Q: What does PBEsol give for LaAu$_{2}$ (P6/mmm, hexagonal)?
A: The mean atomic volume is 23.3 A^3/atom.

Task: estimate the PBEsol result for bismuth oxyselenide (I4/mmm, tetragonal) (+1.6% (001) biaxial strain).
Answer: (001) out-of-plane strain -1.192 %